DFT results

Mo3ReS8 in Pmm2, uniaxial strain ε = +1.5% along [100] | PBE+D3(BJ) | mean density of states in a window of roughly ±0.4 eV centred on E_F 0.255 states/eV per atom | strain energy 1.925 meV atom⁻¹ | uniaxial stress (+ tensile, − compressive) 2.422 GPa